DFT results

With r²SCAN, we obtain for Si: silicon with 1 Na added and 3 Si removed, in charge state −1, structure 49fe11 a net change in energy since the start of -0.81 eV. Calculations on HfO2: monoclinic HfO2 with 3 H added, in charge state +1, structure c3aab3 with PBEsol yield a net change in energy since the start of 0.10 eV.